Compound; System; Method; N-H bond length in the transition state (breaking bond) [Å]; Length of the forming H-Cl bond in the transition state [Å]; ν‡ (magnitude of the imaginary frequency, fixed slab) [1/cm]; q_ads(TS), net Bader charge [e]; Change in forward activation energy on including zero-point energy [eV]
Langmuir–Hinshelwood step N2H4* + Cl* → NH2NH* + HCl* on the (0001) surface of Ru precovered with 5.9 Cl per nm²; 1.02 nm² cell; rev-vdW-DF2; 1.51; 1.43; 304; -0.34; -0.18